Simulation summary

cubic CdBa in Pm-3m, #221, r2SCAN-relaxed structure
functional: LAK
ρ₀λ product (constant mean free path approximation): 15.8 ×10⁻¹⁶ Ω m²

MoO2(NH2)Cl2* dissociation to MoO2(NH)Cl2* and H* on the Mo/N termination of β-Mo2N(001)
functional: r2SCAN+rVV10//rev-vdW-DF2
remark: this method puts whole depositions too far uphill
energy change of the surface reaction, each species adsorbed on its own: 0.60 eV

dried amorphous SiO2 substrate with exposed, strained silicon sites and 1.4 × 10¹⁴ free OH groups per cm², Al atom (bonded to 3 Cl, and to O of the surface) of intact adsorbed AlCl3, surface concentration Γ = 0.69 nm⁻²
functional: r2SCAN+rVV10
remark: one small patch, and a learned potential made the glass; the surface is metastable, as it has a lower form; at best metastable, as a reacted form is lower
smallest bonded Al–Cl distance: 2.10 Å
max. Al-Cl bond distance: 2.12 Å
adsorbate–substrate bond distance d(Al–O): 1.91 Å
height above the topmost non-hydrogen atom of the adsorbate-free surface: 0.3 Å

amorphous form of Ga2O3, O atom (of a hydroxyl; neighbours Ga at 1.90 Å (which has 4 O), Ga at 2.15 Å (5 O); H at 0.970 Å; 0.97 Å from the defect) at interstitial H (charge +1; as a hydroxyl; nearest metals Ga at 2.4 Å, Ga at 2.6 Å, Ga at 2.6 Å, Ga at 3.1 Å and Ga at 3.4 Å)
functional: r2SCAN ΔSCF
remark: a learned potential made the glass; includes a lasting rearrangement of the glass; without the cell's charged background, about 0.2 eV higher per unit of positive charge
O 1s XPS binding energy shift vs. the mean over O atoms in the defect-free film: 1.81 eV

asymmetric 40.5° grain boundary (5 -14 3)/(-5 -13 6) (Σ23) in fcc Rh
functional: LAK + Landauer transport
remark: the same calculation in r2SCAN missed its lab check
specific resistance (resistance × area): 0.411 fΩ m²
R̄ (incident from (5 -14 3) grain): 49.6 %
R̄ (incident from (-5 -13 6) grain): 49.0 %
Landauer conductance divided by cross-sectional area: 1.199 ×10¹⁵ S/m²

InGaZnO4 (amorphous, low density, 4.75 g/cm³), In atom (with a share of the trapped electrons; neighbours O at 2.12, 2.17 and 2.63 Å; nearest metal Zn at 2.73 Å; 2.98 Å from the defect) at interstitial H (charge -1; as a hydroxyl; nearest metals In at 2.5 Å, Zn at 2.5 Å, In at 2.8 Å, Ga at 2.9 Å and In at 3.0 Å)
functional: HSE06 on r2SCAN geometries
remark: such values missed their lab check, which had only other elements; a learned potential made the glass; metals trap two of the electrons, and in HSE06 such forms are almost never as stable as charge +1
quadrupole coupling constant C_Q of ¹¹⁵In: 444 MHz
η_Q: 0.80

hydroxylated monoclinic HfO2(-111) with terminal and bridging OH densities of 2.3 and 2.3 nm⁻² respectively, band of the bend of OH bonded to Hf (one mode per cell) at the reacting site before the step O-H* + WF6 → O-WF5* + HF, 1.3 nm² surface cell
functional: r2SCAN+rVV10
remark: such values missed their lab check in r2SCAN+rVV10
wave number (harmonic): 693 1/cm

ZnO, V_{O}-H_{i} complex, total magnetic moment 0 μB for q = +3 and 1 μB for q = +2, metastable configuration at q = +3
functional: r²SCAN
remark: one charge is never the lowest (negative U); the pair isn't bound at some charges; one vibration describes it poorly; from an extrapolated curve; such barriers missed their lab check, and real ones can be far lower
electron capture barrier E_b (classical, CCD, initial charge state q = +3): 0.00 eV
nonradiative electron capture barrier in the Marcus approximation, charge state +3 before capture: 0.00 eV
Marcus barrier for hole capture in charge state +2: 0.11 eV

B/P co-doped amorphous silica (3 B and 2 P per 14 Si, Si28B6P4O75 supercell), one HCl molecule, at the limiting constriction of one cell, ringed by 5 Si, 1 B, 1 P and 7 O atoms, centre 2.22 Å from the nearest atom of the unperturbed matrix, nearest contact H–O at 2.19 Å
functional: r2SCAN+rVV10
remark: not checked against measurements; the glass is a bond-switching model; for the intact gas, which may also react with the glass
permeation barrier (highest point on the lowest-barrier path through the glass, relative to the free gas): 0.93 eV
activation energy for diffusion, from the most stable site to the top of the easiest path through the glass: 1.47 eV
change in the permeation barrier due to zero-point motion: 0.07 eV

one added water molecule (whole or as two hydroxyls) in amorphous In-Zn oxide (In:Zn = 1:3), at a site beside a void where it rests at charge 0 as two hydroxyls, with O bonded to Zn at 2.00 Å, Zn at 2.02 Å, Zn at 2.04 Å, and O bonded to In at 2.16 Å, Zn at 2.21 Å, Zn at 2.26 Å
functional: HISS
remark: a learned potential made the glass; not checked against measurements, and a related check on crystals missed; one site in one model
E(2 OH) − E(intact molecule): -0.27 eV

[NbOCl2(OH)2(H2O)]⁻ dissolved in water, S = 0 state in a distorted octahedral environment
functional: ωB97M-V/SMD//B3LYP-D4 with no outer waters
HOMO energy: -9.891 eV
E_LUMO (possibly a diffuse state): 0.626 eV
ΔG_solv (implicit solvent): -287.4 kJ mol⁻¹
total dipole moment (COM origin): 10.76 D

dissociation of SiN(C(CH3)(NCH3))(CH3)* into Me-amd* and Si* on the Ir(111) surface, Me-amd: N,N'-dimethylacetamidinate
functional: r2SCAN+rVV10//rev-vdW-DF2
remark: not checked against measurements
energy change of the surface reaction, each species adsorbed on its own: -0.30 eV

gas-phase dissociative ionization e⁻ + Hf(SMe)4 → Hf(SMe)3⁺ (rearranged) + SMe + 2 e⁻
functional: ωB97M-V//ωB97X-D3(BJ)
remark: not checked against measurements
thermodynamic energy threshold E_thr at 0 K: 10.16 eV

gaseous RhCl2(NH2), name: amidodichlororhodium
functional: ωB97M-V//ωB97X-D3(BJ)
remark: a ground state's spin is unsure
Rh 4d character of the orbital vacated on vertical ionization: 68 %
Cl 3p character of the orbital vacated on vertical ionization: 27 %
Rh 5s character of the orbital vacated on vertical ionization: 4 %
r_rms (ionized orbital, vertical ionization): 1.5 Å

one Mn atom on a free-standing 1H-WS2 sheet with a WS3 vacancy complex cut from the top side, three S neighbours of the missing W being absent, adsorbed from above, 77-atom sheet supercell
functional: r2SCAN+rVV10
HOMO energy relative to the vacuum level on the atom's side: -5.69 eV
LUMO level, with the atom-side vacuum level as zero: -5.38 eV

gaseous AuCl, name: gold monochloride
functional: binary-encounter-Bethe (BEB) theory on Hartree-Fock orbitals with an ωB97M-V threshold
remark: not checked against measurements; its ionization threshold is unsure; Hartree-Fock's electronic state may differ from DFT's
Maxwell-averaged electron ionisation rate coefficient ⟨σv⟩ at T_e = 2 eV: 3e-16 m³/s
Maxwell-averaged electron ionisation rate coefficient ⟨σv⟩ at T_e = 3 eV: 2.4e-15 m³/s
Maxwell-averaged electron ionisation rate coefficient ⟨σv⟩ at T_e = 5 eV: 1.5e-14 m³/s
Maxwell-averaged electron ionisation rate coefficient ⟨σv⟩ at T_e = 10 eV: 7.2e-14 m³/s

pristine Cu(111), ordered monolayer of the carboxylic acid C13H23F3O2 (R-COOH → RCOO* + ½ H2, R = 12,12,12-trifluorododecyl), 3.64 molecules/nm², 1 per cell
functional: rev-vdW-DF2
remark: this kind of calculation missed its lab check; such changes were mostly too negative
work function shift relative to the uncoated surface: -0.17 eV

the reaction Al(CH2CHCH2)(N(CH3)2)* → Al(N(CH3)2)* + CH2CHCH2* on Al/Ni-terminated NiAl(110)
functional: harmonic transition-state theory on RPBE//rev-vdW-DF2
log10 k_fwd (s⁻¹) at 200 °C: 4.3
log10 k_fwd (s⁻¹) at 300 °C: 5.8
log10 k_fwd (s⁻¹) at 400 °C: 6.9
log10 of the reverse rate constant in s⁻¹ at 300 °C, per site at unit coverages: 8.0

zinc blende GeSi in F-43m, #216, Ru_{Ge} defect, ordered host, 1×10²⁰ defects per cm³ in charge state 0
functional: HSE06 (partly with r2SCAN force constants) + T-matrix and Boltzmann transport
remark: the same calculation in r2SCAN missed its lab check; from a small supercell, whose images affect the defect strongly; the real, disordered material conducts heat much less well
mean rate of pure mass-difference scattering of phonons by defects at 0.5 THz: 0.0015 ns⁻¹
mean rate of pure mass-difference scattering of phonons by defects at 1 THz: 0.027 ns⁻¹
mean rate of pure mass-difference scattering of phonons by defects at 1.5 THz: 0.17 ns⁻¹
mean rate of pure mass-difference scattering of phonons by defects at 2 THz: 0.91 ns⁻¹
mean rate of pure mass-difference scattering of phonons by defects at 3 THz: 14 ns⁻¹
mean rate of pure mass-difference scattering of phonons by defects at 4 THz: 9.3 ns⁻¹

Pt in Fm-3m, Cr on Pt's site
functional: PBEsol
remark: this method missed its lab check
hydrostatic strain-induced shift in formation energy at ΔV/V = -1.5%: -76 meV
hydrostatic strain-induced shift in formation energy at ΔV/V = +1.5%: 68 meV
formation energy shift under -2% in-plane biaxial strain on (111): -57 meV
formation energy shift under +2% in-plane biaxial strain on (111): 90 meV
change in defect formation energy at -1% strain under uniaxial stress along [100]: -8 meV
change in defect formation energy at +1% strain under uniaxial stress along [100]: 9 meV

rutile TiO2 with 1 La for Ti and 1 interstitial H in 16 formula units, lowest arrangement found, stress-free, space group P1, the ideal rutile cell's axes a ≤ b, single domain at 0 K and fixed strain
functional: LDA
remark: the same calculation in r2SCAN+rVV10 missed its lab check; the rutile cell is partly reconstructed; the rutile cell can't hold a distortion that may lower it; the cell is polar, so this may be a frozen ferroelectric's response; undoped rutile TiO2 comes out much too soft
smallest eigenvalue of the static dielectric tensor: 107
intermediate principal static dielectric constant: 170
maximum principal static relative permittivity: 208

Si(100)-(2×1), with one H on each dimer atom, band of the N-C stretch of CH3 bonded to N (mixed with the C-C stretch of CH3 bonded to C; 2 modes per cell) at the reacting site after the step Si-H* + Hf(NEtMe)4 → Si-Hf(NEtMe)3* + HNEtMe, 1.2 nm² cell
functional: rev-vdW-DF2
remark: the product may have lower forms
⟨d⟩ of the stretching bonds: 1.460 Å

Ni2Si in Pnma, H trapped at a vacancy of Si, H next to 5 Ni
functional: r²SCAN
ħω_min of the three H normal modes (frozen host): 76 meV
energy quantum of the second-highest of the three localised hydrogen vibrations with the host held fixed: 100 meV
highest H vibrational frequency ħω in the rigid-lattice approximation: 102 meV

Gd-doped polar orthorhombic Hf0.5Zr0.5O2 (Pca2₁) with Gd on 6.25% of cation sites and charge-compensating vacancies on 1.56% of O sites, (111) layer under equibiaxial strain of -1%, one Hf15Zr15Gd2O63 special quasi-random cell, domain-wall-free switching through Pbcm with oxygen displaced across the cation layers
functional: LDA
remark: the same calculation in r2SCAN+rVV10 missed its lab check; real films switch at far lower fields
intrinsic E_c from the steepest slope of the path (forward): 17.3 MV/cm
theoretical intrinsic coercivity from the steepest slope of the polarization-reversal path, backward: 16.3 MV/cm

amorphous oxide with a metal composition of In:Ga:Zn = 1:1:2, In atom (bonded to 4 O at 1.99 to 2.11 Å), undefected host, quenched structure no. 1
functional: r²SCAN
remark: such values missed their lab check, which had only other elements; a learned potential made the glass
quadrupole coupling constant C_Q of ¹¹⁵In: -335 MHz
η_Q: 0.27

the aqueous cleavage of the Ta-O bond of TaO(OH)2-OTaO(OH)2 (a cluster model of Ta2O5) by H2SO4, 3 further explicit waters, etchant at 1 mol/L, its parts already together, a path on which the metal first binds the new group
functional: B3LYP-D4/C-PCM
remark: this method missed its lab check; the metal has fewer neighbors than in many solids, so may react far more easily than its film; the metal may hold too few waters; ωB97M-V's barriers on metals are below measured ones; forms with a further bridge, which can be much lower, were left out
Gibbs free energy increase at 25 °C between the two points that define the ωB97M-V barrier: 60.9 kJ mol⁻¹

amorphous oxide with a metal composition of In:Ga:Zn = 1:4:1, O atom (neighbours Ga at 1.89 Å (which has 4 O), Ga at 1.90 Å (5 O), In at 2.18 Å (6 O)), undefected host, quenched structure no. 1
functional: LAK ΔSCF on r2SCAN geometries
remark: not checked against measurements; a learned potential made the glass
O 1s XPS binding energy shift vs. the mean over O atoms in the defect-free film: 0.06 eV

hydrogen-terminated 4H-SiC(11-20) surface, reaction SiH2(g) + H* → SiH3* (insertion in a surface bond) at a surface Si atom, 1.07 nm² supercell
functional: r2SCAN+rVV10
remark: not checked against measurements; a structure isn't fully relaxed
transition state energy with respect to the isolated reactants: -1.02 eV

cyclo[CH(O)CHCHCHCHCH]* + O* → cyclo[CCHCH(O)CHCHCH]* + OH* on Ru(0001)
functional: RPBE//rev-vdW-DF2
barrier height from the separately adsorbed reactants: 1.84 eV

O-terminated TiN(111) (1 ML of O on the sites of the next N layer, with H on one third of the O atoms), F atom (bonded to Ti of the surface; accepting an H bond from O) of reacted NF3 (split into F2N (on Ti) and F (on Ti)), surface concentration Γ = 1.08 nm⁻²
functional: r2SCAN on r2SCAN+rVV10 geometries
remark: an idealized termination; other products may be lower
Bader charge on F in the ground state: -0.65 e
Bader charge on F in the core-hole state, including the charge of the hole: 0.01 e
core-hole-induced increase in the adsorbate's Bader electron count (overestimates CT): 0.42

gas-phase abstraction Pt(MeCp)(CH3)3 + H → Pt(cyclo[C(CH2)CHCHCHCH])(CH3)3 + H2
functional: ωB97M-V//ωB97X-D3(BJ)
ratio of the Eckart tunneling-corrected to the uncorrected rate constant for the highest TS at 100 °C: 5
ratio of the Eckart tunneling-corrected to the uncorrected rate constant for the highest TS at 200 °C: 2.6
ratio of the Eckart tunneling-corrected to the uncorrected rate constant for the highest TS at 300 °C: 1.9
ratio of the Eckart tunneling-corrected to the uncorrected rate constant for the highest TS at 400 °C: 1.6

clean TiN(100) vs. a-SiO2 with 4.1 OH/nm², initial uptake of RuO4 after the inhibitor acetylacetone (enol) (100 Pa; a layer with a one-molecule gap in each cell wherever it stays), P_prec = 10 Pa
functional: transition-state theory on r2SCAN+rVV10 (no better than guessing on published processes)
remark: this method missed its lab check on sticking probabilities; first steps on ideal surfaces, not a film's selectivity; one patch of a glass that a learned potential made; the limits are for a further step that takes 1 s or no time; the slab has a lower form; this approach missed its lab check on selectivity; uptake on TiN(100) is rough
lower bound on log10 of the TiN(100):SiO2 uptake-rate ratio at 150 °C: 11.3
lower bound on log10 of the TiN(100):SiO2 uptake-rate ratio at 250 °C: 10.0
lower bound on log10 of the TiN(100):SiO2 uptake-rate ratio at 350 °C: 9.1
upper bound of the log10 uptake-rate ratio of TiN(100) to SiO2 at 150 °C: 23.4
upper bound of the log10 uptake-rate ratio of TiN(100) to SiO2 at 250 °C: 22.0
upper bound of the log10 uptake-rate ratio of TiN(100) to SiO2 at 350 °C: 21.1